First-principles data

Calculations on the (0 0 1) tetragonal UMn₄P₂ surface [P4₂/mnm, #136] (8.9 Å thick) with HSE06 (remark: doubtful) yield a density of states within about 0.2 eV of the Fermi energy of 0.490 states/eV per atom.
Calculations on Ba substituting for Rb in Rb2VF4 [I4/mmm] (1 in 8) with PBEsol (remark: doubtful) yield a total magnetization of the cell of 0.121 Bohr magnetons and a largest atomic spin magnetic moment of 2.377 Bohr magnetons.